Calculated properties

hexagonal TaNiIr in P6₃/mmc, hexagonal by DFT (r2SCAN) => average net Bader charge per Ta atom 1.59 e, average net Bader charge per Ni atom -0.46 e, average net Bader charge per Ir atom -1.13 e
orthorhombic Zr₃Se₄ in Cmmm, orthorhombic by DFT (r2SCAN) => Bader volume averaged over Zr sites 14.5 Å3, Bader volume averaged over Se sites 28.3 Å3